DFT results

With harmonic transition-state theory on RPBE//rev-vdW-DF2, we obtain for the reaction cyclo[CH2CHCHCHCHCH]* → C6H6* + H* on Si/Ti-terminated C54-TiSi2(131) (axes a < b < c) a 200 °C forward rate constant, log10(k/s⁻¹) of 7.7, a 300 °C forward rate constant, log10(k/s⁻¹) of 8.8, a 400 °C forward rate constant, log10(k/s⁻¹) of 9.5 and a 300 °C reverse rate constant per site at unit coverages, log10(k/s⁻¹) of 3.4.
With rev-vdW-DF2, we obtain for H loss from adsorbed BH<sub>3</sub> to give BH<sub>2</sub>* and H* on Mo(110) after preadsorption of 2.3 C5H5 per nm² (in-plane cell area 1.75 nm²) (remark: not checked against measurements) a ΔE<sub>rxn</sub> (species adsorbed separately) of -0.05 eV.
With r²SCAN+rVV10, we obtain for the band of the O-H stretch of weakly hydrogen-bonded OH bonded to Si (one mode per cell) at the reacting site before the step O-SiMe3* + ZnEt2 → O-ZnEt* + SiMe3Et (earlier: SiMe3(NMe2) binds at O-H and loses NMe2 as HNMe2) on hydroxylated α-cristobalite SiO<sub>2</sub>(101) (single silanols, 4.9 OH/nm²) (in-plane cell area of 1.6 nm²) (remark: such values missed their lab check in r2SCAN+rVV10) a ν̃_harm of 3760 cm-1 and a harmonic frequency ω of the deuterated analog (D for H) of 2739 cm-1.
Calculations on TiF4 adsorbed on Al-terminated Al3Ti(110) precovered with 17.9 Ti per nm² (1.4 nm² cell) with rev-vdW-DF2 (remark: the surface itself rearranges; the program warned about an electronic state; the layer rearranges into a lower form than its reference; it may split as it lands) yield an adsorption-induced work function change of 0.12 eV and an upper end of the adsorbate's harmonic vibrational spectrum of 390 cm-1.
With LAK on r²SCAN geometries, we obtain for an O atom (bonded to 3 In and 1 Ga; 3.76 Å from the defect) at interstitial H (charge -1; as H on metal; nearest metals In at 1.8 Å, In at 2.0 Å, Ga at 3.2 Å, Zn at 3.3 Å and Ga at 3.5 Å) in a-In–Ga–Zn–O with cation ratio In:Ga:Zn = 3:1:1 (remark: such values missed their lab check; a learned potential made the glass; usually not the lowest form at this charge) a ¹⁷O QCC (C_Q) of -2.41 MHz.
Calculations on a freestanding NW (wire axis ∥ [111], D = 0.43 nm) of hafnium nitride (Fm-3m, cubic) (wire stoichiometry Hf<sub>5</sub>N<sub>5</sub>, 10 atoms in the 1D unit cell) with r²SCAN (remark: this method missed its lab check on elements' work functions; magnetic here, unlike the bulk, perhaps spuriously; not relaxed again in its lowest spin state; counted from a Fermi level inside its gap) yield a workfunction ϕ of 3.02 eV.
With r²SCAN, we obtain for P on N's site next to a vacancy of N in wurtzite GaN (P63mc) (charge +3, Cs symmetry, local vibrational mode: the 2nd highest of 3, in a phonon gap) a fraction of the mode's kinetic energy localized on the defect's P atom of 0.73, a higher of the kinetic energy distribution (KED) fractions for the 2 gallium atoms 2.25 Å from the defect's phosphorus of 0.12, a lower of the kinetic energy distribution (KED) fractions for the 2 gallium atoms 2.25 Å from the defect's phosphorus of 0.11 and a polar angle θ of the displacement relative to c (defect P) of 88 °.
Calculations on a single Pd adatom at an A step (with a square microfacet) of Ru(0001) with transition-state theory on RPBE with PBEsol's prefactor (remark: the same calculation in r2SCAN+rVV10 missed its lab check on barriers; only a scale, as the barrier is under 3 kT) yield a per-path rate constant for adatom hopping on the terrace at 400 °C of 1.4e+11 s⁻¹.
Calculations on a Ge atom occupying a Zr lattice site next to a Si atom occupying a Zr lattice site (Ge<sub>Zr</sub>–Si<sub>Zr</sub>) in m-zirconium dioxide (charge -1, spin 1/2, about C1 symmetry, nucleus: O with 3 Zr at 2.15 to 2.29 Å and 1 Ge at 2.36 Å, 2.36 Å from the atom with the most spin) with r²SCAN on HSE06 geometries (remark: this charge is never the stable one; in a test radical the isotropic part was over 25% off the all-electron value) yield an isotropic part of the ¹⁷O hyperfine tensor of -60.2 MHz and a ¹⁷O anisotropic hfi parameter (A∥ − a)/2 of -14.3 MHz.
Calculations on an ordered monolayer of the carboxylic acid C12H25NO2 (R-COOH → RCOO* + ½ H2, R = 11-aminoundecyl) on bare Cu(100) surface (coverage 3.94 molecules nm⁻², 1 per surface cell) with rev-vdW-DF2 (remark: this kind of calculation missed its lab check; such changes were mostly too negative) yield a work-function modification Δϕ due to the coating of -0.55 eV.
Calculations on rhenium at the Σ5 (210)[001] symmetric tilt grain boundary in bcc tungsten (one impurity atom per 0.90 nm²) with r²SCAN (remark: this method missed its lab check) yield a solute binding energy at the most stable site relative to a substitutional site in bulk W, negative if bound of -0.57 eV.
With rev-vdW-DF2 on r²SCAN+rVV10 geometries, we obtain for the reaction P-O + H2S → P-SH + H-O of one molecule with one P-O bond in BPSG with an atomic ratio B:P:Si = 3:2:14 (modeled as Si<sub>28</sub>B<sub>6</sub>P<sub>4</sub>O<sub>75</sub>) (for cleavage of an individual 1.58 Å P–O bond chosen for a low-lying transition state, target P bearing 4 O, departing O shared by 1 P and 1 Si, bridging angle 131°) (remark: not checked against measurements; the glass is a bond-switching model) an energy of the pre-reaction complex relative to the gas-phase molecule and the bare glass of -0.46 eV.
With r²SCAN-D4/SMD//B3LYP-D4, we obtain for aqueous Si-C bond breaking with water as the reactant (Si(OH)<sub>3</sub>-CH<sub>2</sub>Si(OH)<sub>3</sub> cluster for SiC or SiCO) (associative route in pure H₂O, 3 explicit waters in addition to the reactants) (remark: this method missed its lab check) a ΔG(separated reactants → reactant complex) at 25 °C of 1.0 kJ mol⁻¹, a Gibbs free energy of the intermediate (adduct) relative to the separated reactants at 25 °C of 87.9 kJ mol⁻¹, a second transition-state free energy at 25 °C for silicon–carbon bond cleavage with 3 hydrogen transfers, referenced to infinitely separated reactants of 156.7 kJ mol⁻¹ and a relative free energy of the product complex (PC) at 25 °C, with the sum of the isolated reactants set to zero of -86.3 kJ mol⁻¹.
With r²SCAN+rVV10, we obtain for the reaction Sn* + 4 F* + CH3COOH(g) → Sn vacancy + SnF3(CH3COO)(g) + HF(g) at a top Sn atom (originally bonded to 6 F) on SnF<sub>4</sub>(001) slab (surface area of 1.65 nm² per cell) (remark: this method missed its lab check on which materials etch) an overall reaction energy, normalized per atom removed of 4.20 eV.
Calculations on an In atom (bonded to 5 O; to 6 O without the defect; 3.64 Å from the defect) at interstitial H (charge +1; as a hydroxyl; nearest metals Ga at 2.5 Å, In at 2.7 Å, Zn at 2.8 Å, Ga at 3.1 Å and In at 3.1 Å) in a-In–Ga–Zn–O with cation ratio In:Ga:Zn = 3:2:1 with r²SCAN (remark: such values missed their lab check, which had only other elements; a learned potential made the glass; includes a lasting rearrangement of the glass) yield a C_Q(¹¹⁵In) of -333 MHz and a quadrupole asymmetry parameter η of 0.33.
With r²SCAN, we obtain for an O atom (bonded to 4 In; 3.00 Å from the defect) at an O vacancy with one H 2.5 Å away (charge -1; as H on metal; the missing O was bonded to 4 In; the metals nearest to the vacant site are In at 1.9 Å, In at 2.0 Å, In at 2.0 Å, In at 2.4 Å and In at 3.7 Å) in a-In–Ga–Zn–O with cation ratio In:Ga:Zn = 4:1:1 (remark: such values missed their lab check; a learned potential made the glass; the structure isn't a minimum in HSE06; it may ionize in a larger cell; metals trap two of the electrons, and in HSE06 such forms are almost never as stable as charge +1; includes a lasting rearrangement of the glass; the sign means little, as η is near 1) a ¹⁷O QCC (C_Q) of -2.30 MHz and a quadrupole asymmetry parameter η of 0.93.
Calculations on an O atom (neighbours Ga at 1.87 Å (which has 4 O), Zn at 2.02 Å (4 O), Ga at 2.15 Å (5 O), Zn at 2.20 Å (4 O)) in amorphous In-Ga-Zn oxide (In:Ga:Zn = 1:4:1) (defect-free, quenched sample 4, 1 eV broadening, energy scale calibrated to ZnO's measured peak) with r²SCAN with half a core hole (remark: not checked against measurements; a learned potential made the glass) yield an O K-edge XAS peak cross-section (1st of 2 peaks) of 1.45 Mb and an oxygen K-edge photoabsorption cross section at peak 2 of 2 of 0.78 Mb.
Calculations on Al(C<sub>2</sub>H<sub>5</sub>)<sub>2</sub>* + CuI* → Al(C<sub>2</sub>H<sub>5</sub>)<sub>2</sub>I* + Cu* over Al/Cu-terminated η2-CuAl(001), axes labelled so that b < c < a with harmonic transition-state theory on optB88-vdW//rev-vdW-DF2 (remark: the same calculation in rev-vdW-DF2 missed its lab check on barriers) yield a log₁₀(k<sub>1</sub>/s⁻¹), forward step, per site with θ = 1 for each adsorbed reactant, T = 200 °C of 5.1, a log₁₀(k<sub>1</sub>/s⁻¹), forward step, per site with θ = 1 for each adsorbed reactant, T = 300 °C of 6.4, a log₁₀(k<sub>1</sub>/s⁻¹), forward step, per site with θ = 1 for each adsorbed reactant, T = 400 °C of 7.4 and a 300 °C reverse rate constant per site at unit coverages, log10(k/s⁻¹) of 8.1.
With r²SCAN on HSE06 geometries, we obtain for an O atom occupying a N lattice site next to a Ti atom occupying an Al lattice site (O<sub>N</sub>–Ti<sub>Al</sub>) in w-aluminum nitride (charge -1, spin 3/2, about C1 symmetry, nucleus: N with 4 Al at 1.85 to 1.91 Å, 3.51 Å from the atom with the most spin) (remark: in a test radical the isotropic part was over 25% off the all-electron value) an isotropic ¹⁴N hfcc of 14.8 MHz and a nitrogen-14 anisotropic hyperfine parameter (A∥ − a)/2 of 1.10 MHz.
Calculations on the gas-phase dissociative ionization e⁻ + TeCl(NEt2) → Te(NEt2) + Cl⁺ + 2 e⁻ with r²SCAN-D4//ωB97X-D3(BJ) (remark: not checked against measurements) yield an E<sub>th</sub> (thermochemical, 0 K) of 15.75 eV.
Calculations on fluorinated bixbyite Y2O3(111), with 3.1 bridging F per nm², after adsorbing 2.1 HF per nm² (1.94 nm² cell) with r²SCAN+rVV10 yield a no. of broken back bonds (whole cell) of 0.
Calculations on an O vacancy with added H near the interface of amorphous Al2O3 on amorphous InGaZnO4 (2.0 Å into the amorphous Al2O3 from interface 1) with HSE (remark: one site in one model; the defect moves or rebonds away from this site; a lower structure may be missing; the passivant doesn't stay bonded at the defect; binding against interstitial H probably comes from the glass's unlike sites, not an attraction; includes a wider rearrangement of the stack; its depth differs with its charge; not checked against measurements) yield a H binding energy relative to interstitial H 5.2 Å into a-Al<sub>2</sub>O<sub>3</sub>, positive if bound, E<sub>F</sub> at midgap of a-InGaZnO<sub>4</sub> of 0.39 eV.
With HSEsol, we obtain for a vanadium atom occupying a Si lattice site next to a vacancy on the C sublattice in 4H-silicon carbide (ground-state structure at each charge state q) (remark: not checked against measurements) a lowest diagonal component of the elastic dipole tensor in its principal axes, for charge state -1 and a Fermi level at the valence band edge (positive if it swells the crystal) of -15.6 eV, a middle of the three eigenvalues of the elastic dipole P, charge state q = -1, Fermi level pinned at the VBM, P > 0 for expansion of 3.9 eV and a most positive principal value of the elastic dipole tensor for charge state -1, Fermi level pinned at the VBM (positive for an expansive defect) of 3.9 eV.
Calculations on a zero-bias MIM junction of FE HfO<sub>2</sub>(111) (Pca2_1) with Ru(0001) on both sides (6 cation planes thick, hcp Ru strained to fit the film, abrupt single-domain model, polarization counted from cubic fluorite, with 1/2 H added for each outermost cation at its top interface, polarized away from the top interface) with LDA on r²SCAN+rVV10 geometries (remark: not checked against measurements; includes any change in the interface's reconstruction) yield a H incorporation energy at the interface vs. the stoichiometric interface and H<sub>2</sub> at 0 K (uncorrected) of -0.50 eV per H added.